DFT-r2SCAN predicts that Al2Ir2MnCrTi2 (space group P-4m2) has a field gradient Vzz (Ti) of -1.87 ×10²¹ V/m², a field gradient's asymmetry (Ti) of 0.92, a quadrupole coupling size (Ti) of 11.1 MHz, a highest NQR line (Ti) of 2.17 MHz, a field gradient Vzz (Cr) of 1.63 ×10²¹ V/m² and a field gradient's asymmetry (Cr) of 0.07.

r²SCAN+rVV10 gives AgAuIn2S4 (silver gold indium sulfide) (space group I-42m) a field gradient Vzz (S) of -7.10 ×10²¹ V/m², a field gradient's asymmetry (S) of 0.49, a quadrupole coupling size (S) of 11.9 MHz and a highest NQR line (S) of 6.19 MHz.

r²SCAN+U+rVV10 gives MnPa6Cl15 (space group Fmm2) a field gradient Vzz (Mn) of 21.1 ×10²¹ V/m², a field gradient's asymmetry (Mn) of 0.00, a quadrupole coupling size (Mn) of 168 MHz and a highest NQR line (Mn) of 50.5 MHz.

DFT-r2SCAN predicts that Ti2RuGe2 (titanium ruthenium germanide) (space group P4/mbm) has a field gradient Vzz (Ti) of -1.75 ×10²¹ V/m², a field gradient's asymmetry (Ti) of 0.94, a quadrupole coupling size (Ti) of 10.5 MHz, a highest NQR line (Ti) of 2.03 MHz, a field gradient Vzz (Ru) of -2.04 ×10²¹ V/m² and a field gradient's asymmetry (Ru) of 0.00.

DFT-r2SCAN gives intermetallic GdCuPb (space group P6_3mc) a field gradient Vzz (Gd) of -2.65 ×10²¹ V/m², a field gradient's asymmetry (Gd) of 0.00, a quadrupole coupling size (Gd) of 81.4 MHz, a highest NQR line (Gd) of 40.7 MHz, a field gradient Vzz (Cu) of 0.21 ×10²¹ V/m² and a field gradient's asymmetry (Cu) of 0.39.

DFT-r2SCAN predicts that intermetallic YMg4Ni2 (space group P4_2/mnm) has a field gradient Vzz (Y) of -4.00 ×10²¹ V/m², a field gradient's asymmetry (Y) of 0.28, a field gradient Vzz (Mg) of 1.14 ×10²¹ V/m², a field gradient's asymmetry (Mg) of 0.18, a quadrupole coupling size (Mg) of 5.51 MHz and a highest NQR line (Mg) of 1.64 MHz.

DFT-r2SCAN predicts that intermetallic V3W4Cr (space group P4/mmm) has a field gradient Vzz (Cr) of -1.13 ×10²¹ V/m², a field gradient's asymmetry (Cr) of 0.00, a quadrupole coupling size (Cr) of 4.08 MHz and a highest NQR line (Cr) of 2.04 MHz.

r²SCAN+rVV10 gives YPSe3S (space group P-1) a field gradient Vzz (Y) of -4.10 ×10²¹ V/m², a field gradient's asymmetry (Y) of 0.90, a field gradient Vzz (P) of -1.67 ×10²¹ V/m², a field gradient's asymmetry (P) of 0.40, a field gradient Vzz (S) of 17.5 ×10²¹ V/m² and a field gradient's asymmetry (S) of 0.10.